First-principles data

We ran PBEsol ΔSCF on r²SCAN+rVV10 geometries on an F atom (bonded to Ti) of intact adsorbed TiF4 on bare Rh(111) slab (surface concentration Γ = 1.01 nm⁻²) (remark: not checked against measurements) and found that its ΔBE(F 1s) vs. F bonded to Ti in TiF$_4$(g) (adsorbate-free surface work function Φ added) is -3.74 eV. We ran r²SCAN+rVV10//rev-vdW-DF2 on MoF$_2$* → MoF* + F* on Mo(110) already carrying 8.0 × 10¹⁴ N adatoms/cm² (A = 1.12 nm²) (remark: the same calculation in rev-vdW-DF2 missed its lab check on clean surfaces' barriers; the surface itself rearranges; only an estimate, as no saddle converged) and found that its energy barrier for the surface reaction from the adsorbed initial state is 0.27 eV, its E$_a$,rev (from separately adsorbed products) is 0.28 eV and its ΔE$_a$,app (covered − clean), with gas-phase reference states is -0.49 eV. We ran a collision-limit estimate on CCSD(T)//PBE0-D3(BJ) on the gas-phase reaction HfCp(OH)3 → HfCp(OH)2 + OH (remark: not checked against measurements) and found that its log10 of an upper bound on the high-pressure rate constant in s⁻¹ at 200 °C is -39.8, its log10 of an upper bound on the high-pressure rate constant in s⁻¹ at 300 °C is -29.9 and its log10 of an upper bound on the high-pressure rate constant in s⁻¹ at 400 °C is -23.0. We ran B3LYP-D4/C-PCM on TS3 for Ga–P cleavage by HF in the GaP cluster model GaCl$_2$(H$_2$O)-PH$_2$ in aqueous solution (3 further explicit waters, etchant at 1 mol/L, a path on which the metal first binds the new group; at this point: Ga-P breaks) and found that its interatomic distance r(Ga-P) for the bond to the departing group is 3.157 Å and its imaginary frequency magnitude is 68 1/cm. We ran HSE06 on r²SCAN geometries on an O atom (bonded to 2 In, 1 Ga and 1 Zn at 2.03 to 2.24 Å) in amorphous In-Ga-Zn-O (In:Ga:Zn = 3:2:1) (no defects, quench #2) (remark: such values missed their lab check; a learned potential made the glass) and found that its oxygen-17 quadrupolar coupling C_Q is 3.17 MHz. We ran PBE0-D3(BJ) on r²SCAN+rVV10 geometries on one Ar atom in amorphous ZrO2 (at one cell's lowest site, centred 1.65 Å from the nearest atom of the undisturbed glass, closest contact Ar to O 2.69 Å) (remark: not checked against measurements; a learned potential made the glass; bonds of the glass change) and found that its ΔE$_{sol}$ (free gas → dissolved state, negative if exothermic) is 1.96 eV. When an O vacancy near the interface, SiO$_2$ on Si$_3$N$_4$ (d = 0.4 Å from interface 2 into a-Si$_3$N$_4$, local coordination 2 × Si) is calculated with HSE06 (remark: one site in one model; a metastable level; the glass itself may hold the carrier; this method missed its lab check), the optical (vertical) transition level ε$_{opt}$(+1→0) with respect to the valence band maximum of amorphous Si$_3$N$_4$ is 2.04 eV, the ionic relaxation energy in charge state 0 after a vertical transition from charge state +1 is 1.97 eV and the mass-weighted displacement ΔQ between charge states +1 and 0 is 4.3 amu^½ Å. We ran RPA+rSE@PBEsol//r²SCAN+rVV10 on ZnEt2 adsorbed on β-Si3N4(0001) with 6.0 NH2 and 6.0 NH per nm² (adsorbed as the whole molecule, 0.67 per square nanometre) (remark: not checked against measurements) and found that its E$_{ad}$ (negative values indicate attraction to the surface) is -0.71 eV. When wz-GaN with a cation-site Sc concentration of 41.7% (+1% biaxially strained (0001) film, disorder represented by a single Ga$_{28}$Sc$_{20}$N$_{48}$ SQS, concerted polarization flip through the flat-layered hexagonal structure) is calculated with r²SCAN+rVV10, the V/N$_{cation}$ at the transition state is 23.10 Å^3, the ratio of lattice constants c/a at the transition state is 1.399 and the calculated band gap (at the transition state) is 2.14 eV. We ran rev-vdW-DF2 on an ordered monolayer of C6H6O (R-OH → RO* + H*, R = phenyl, H* on a surface anion) on pristine Cu$_2$O(111) (coverage 3.23 molecules nm⁻², 1 per surface cell) (remark: a non-stoichiometric surface may be more stable; includes a rearrangement of the surface) and found that its average number of bonds to the surface is 1 per molecule and its bond distance between the adsorbate O and the surface Cu is 1.83 Å. When a freestanding 0.68 nm thick membrane with (110) surface orientation, made of tetragonal WSi$_2$ [I4/mmm] (d = 3 ML, current parallel to [1$\bar{1}$$\bar{1}$], T = 300 K) is calculated with PBEsol on rescaled r²SCAN geometries (remark: not checked against measurements), the ballistic conductance per unit width for a Fermi level shift of -0.2 eV is 9.20 G₀/nm, the ballistic conductance per unit width for a Fermi level shift of -0.1 eV is 8.61 G₀/nm, the ballistic conductance per unit width for a Fermi level shift of +0.1 eV is 5.03 G₀/nm and the ballistic conductance per unit width for a Fermi level shift of +0.2 eV is 3.86 G₀/nm. When an O atom (bonded to 1 In, 1 Ga and 1 Zn; 3.75 Å from the defect) at an O vacancy (charge +2; the missing O was bonded to 2 In, 1 Ga and 1 Zn; nearest metals In at 2.1 Å, Zn at 2.4 Å, Ga at 2.4 Å, In at 2.7 Å and In at 3.5 Å) in amorphous In-Ga-Zn-O (In:Ga:Zn = 2:1:1) is calculated with HSE06 on r²SCAN geometries (remark: such values missed their lab check; a learned potential made the glass; the structure isn't a minimum in HSE06), the oxygen-17 quadrupolar coupling C_Q is 5.12 MHz. When substitutional N (N_Re) in the off-centre configuration in tetragonal Re$_2$Al [I4/mmm] is calculated with RPBE + defect scattering theory (remark: not checked against measurements), the Δρ$_0$,avg/c in the dilute limit is 35.4 μΩ cm per at.%. We ran HSE06 on r²SCAN geometries on an O atom (bonded to 4 Zn at 1.95 to 2.04 Å) in Ga-Zn-O in the amorphous phase (Ga:Zn at. ratio 1:5) (no defects, quench #1) (remark: such values missed their lab check; a learned potential made the glass) and found that its oxygen-17 quadrupolar coupling C_Q is 1.92 MHz. We ran transition-state theory with Eckart tunneling on PW6B95-D3(BJ)//ωB97X-D3(BJ) on the gas-phase abstraction Ru(C6H6)(chd) + OH → Ru(cyclo[CH2CHCHCHCHCH])(C6H6) + H2O (chd: 1,3-cyclohexadiene) (remark: not checked against measurements; in ωB97M-V at 300 °C it's limited by collisions, so only an upper bound; part of the path wasn't followed, so the barrier may be higher; overstated, as the saddle lies below the reactants) and found that its log10 of the bimolecular rate constant in cm³/(molecule·s) at 100 °C (high-pressure limit) is -9.3, its log10 of the bimolecular rate constant in cm³/(molecule·s) at 200 °C (high-pressure limit) is -9.2, its log10 of the bimolecular rate constant in cm³/(molecule·s) at 300 °C (high-pressure limit) is -9.2 and its log10 of the bimolecular rate constant in cm³/(molecule·s) at 400 °C (high-pressure limit) is -9.4. We ran r²SCAN+rVV10 on the band of the umbrella of CH3 bonded to Si (mixed with the rock of CH3 bonded to N; 2 modes per cell) at the reacting site after the step O-H* + SiMe2(NMe2)2 → O-SiMe2(NMe2)* + HNMe2 on α-cristobalite SiO2(101) with 4.9 single silanols per nm² (1.6 nm² cell) (remark: such values missed their lab check in r2SCAN+rVV10; the product may have lower forms) and found that its intensity-weighted ⟨ν̃_harm⟩ is 1274 1/cm and its harmonic wavenumber with deuterium substituted for hydrogen is 1016 1/cm. We ran G0W0@r²SCAN + r²SCAN relaxation energies on La on Y's site in cubic Y2O3 [Ia-3] (on the 8a site with 6 O neighbours at a mean 2.28 Å) (remark: less sure for a partly filled d or f shell; the carriers may be the host's own; a charge may not be stable; the host's gap may be too narrow; not converged with the cell's size; not checked against measurements) and found that its E(0/-) - E$_{VBM}$ is 5.77 eV. We ran r2SCAN on a Ga atom (with a share of the trapped electrons; neighbours O at 1.85, 1.91 and 1.95 Å; nearest metal Ga at 2.37 Å; 1.92 Å from the defect) at an O vacancy (charge 0; the missing O was bonded to 3 Ga; nearest metals Ga at 1.7 Å, Ga at 1.9 Å, Ga at 2.4 Å, Ga at 2.8 Å and Zn at 3.3 Å) in amorphous InGaZnO4 (cooled at 3 K/ps) (remark: such values missed their lab check; a learned potential made the glass) and found that its gallium-71 quadrupolar coupling C_Q is -33.3 MHz and its electric field gradient asymmetry parameter is 0.24. We ran LC-ωPBE-D3(BJ)/SMD//B3LYP-D4 with no outer waters on the aqueous conversion of [Co(C2O4)2(H2O)2]²⁻ (octahedral, quartet, ligand bound by 4 carboxyl O) to [Co(C2O4)2(H2O)3]²⁻ (octahedral, quartet, ligand bound by 3 carboxyl O) (balanced by liquid water; ligand, in any protonation state: oxalate) (remark: not checked against measurements) and found that its standard Gibbs free energy change at 25 °C is 34.5 kJ mol⁻¹. We ran transition-state theory on r²SCAN+rVV10 on the reaction Ru(dmbd)(CO)3 → Ru(dmbd)(CO)2* + CO (Ru(dmbd)(CO)3 = tricarbonyl(2,3-dimethylbutadiene)ruthenium) on AlN(0001) with 0.75 ML NH$_2$ + 0.25 ML NH$_3$ on the surface Al atoms (1.00 nm² supercell, gas pressure 10 Pa) (remark: this method missed its lab check on sticking probabilities; a lower path may exist; the polar slab has an unscreened field; the saddle may be that of another motion) and found that its common logarithm of the net per-site reaction rate in s⁻¹ at 150 °C, competition from other reactions ignored is -15.1, its common logarithm of the net per-site reaction rate in s⁻¹ at 250 °C, competition from other reactions ignored is -12.2, its common logarithm of the net per-site reaction rate in s⁻¹ at 350 °C, competition from other reactions ignored is -10.2 and its common logarithm of the net per-site reaction rate in s⁻¹ at 450 °C, competition from other reactions ignored is -8.7. When an Al atom (in CH3Al; bonded to C, and to 3 Si and 3 Co of the surface) of reacted AlHMe2 (split into CH3Al (on Co and Si), H (on Co and Si) and CH3 (on Si)) on CoSi$_2$(111) (bare, Si-Co-Si termination) (surface concentration Γ = 0.91 nm⁻²) is calculated with RPBE ΔSCF on r²SCAN+rVV10 geometries (remark: not checked against measurements; other products may be lower), the core-level Al 2p3/2 binding-energy shift (relative to Al bonded to H and 2 C in gaseous AlHMe2, after adding the adsorbate-free surface's work function) is -2.00 eV. We ran r²SCAN + T-matrix and Boltzmann transport on a La substitutional in diamond (C) (charge state +1, free-carrier scattering neglected, defect concentration 1 × 10²⁰ cm⁻³, T = 300 K, RTA) (remark: this method missed its lab check on dopants that give free carriers) and found that its frequency at which the cumulative κ$_L$ reaches 50% of its total is 12 THz and its phonon mean free path Λ corresponding to a normalized cumulative thermal conductivity of 50% is 110 nm. When a 4-layer stack of InSe in AbbA BccB CaaC AbbA stacking (anions in capital letters, lowest plane first, gate-doped equally from both sides, carrier distribution at 300 K, atoms not allowed to move) is calculated with rev-vdW-DF2 with spin-orbit coupling (remark: not checked against measurements), the carrier fraction in layer 1 (counted from the bottom) at 0.3×10¹³ cm⁻² electron doping is 0.22, the carrier fraction in layer 2 (counted from the bottom) at 0.3×10¹³ cm⁻² electron doping is 0.26, the carrier fraction in layer 3 (counted from the bottom) at 0.3×10¹³ cm⁻² electron doping is 0.27, the carrier fraction in layer 4 (counted from the bottom) at 0.3×10¹³ cm⁻² electron doping is 0.25, the carrier fraction in layer 1 (counted from the bottom) at 1×10¹³ cm⁻² electron doping is 0.22 and the carrier fraction in layer 2 (counted from the bottom) at 1×10¹³ cm⁻² electron doping is 0.26. We ran ωB97M-V/SMD//B3LYP-D4 on the first transition state in the aqueous cleavage of the Si-O bond of Si(CH3)3-OSiH3 (a cluster model of a low-k organosilicate) by NH3 (3 further explicit waters, etchant at 1 mol/L, associative path; at this point: Si-N forms) and found that its Wiberg bond order between the central Si and the leaving O is 0.59, its IAO atomic charge at the Si centre is 1.51 e, its leaving-oxygen IAO charge is -0.99 e and its Wiberg bond order (WBO) of the forming silicon–nitrogen bond is 0.12.